Computed values

Task: estimate the PBEsol on r2SCAN+rVV10 geometries result for a substrate-free HfO2 film with a thickness of 8 cation layers, cut parallel to the (101) plane of the polar Pca21 crystal (polar axis c, with 1 × (O²⁻ added on the positive face and O²⁻ taken off on the negative face) per 36 Å² cell) (remark: not checked against measurements; includes the effect of the field from its faces' net charge).
Answer: excess energy per surface area (mean of both faces, relative to the crystal) 1.847 J/m², energy relative to the bulk monoclinic (P21/c) phase 584.4 meV per cation and energy change from the bare film (per pair of charges put on the faces, negative if favorable) -0.559 eV

Q: What does PBEsol on r2SCAN+rVV10 geometries give for a free-standing (101) film of 2 cation layers cut from tetragonal (P42/nmc) ZrO2 (indexed on a 3.6 × 3.6 × 5.2 Å cell, in-plane lattice relaxed, with areas as cut, bare) (remark: not checked against measurements; the film left that phase as it relaxed, and what it became depends on the search)?
A: The excess energy per surface area (mean of both faces, relative to the crystal) is 0.781 J/m², the energy relative to the bulk monoclinic (P21/c) phase is 633.0 meV per cation and the magnitude of the difference between its faces' vacuum levels is 0.00 eV.

Q: What does r2SCAN+rVV10 give for a freestanding (101)-oriented nonpolar Pbcn Hf0.5Zr0.5O2 thin film with a thickness of 3 cation layers (indices defined for lattice constants 4.9, 5.7, 5.2 Å, hafnium and zirconium occupying alternate planes, nothing adsorbed) (remark: not checked against measurements; the film left that phase as it relaxed, and what it became depends on the search)?
A: The excess energy per surface area (mean of both faces, relative to the crystal) is 1.506 J/m², the energy relative to the bulk monoclinic (P21/c) phase is 1413.8 meV per cation and the magnitude of the difference between its faces' vacuum levels is 0.03 eV.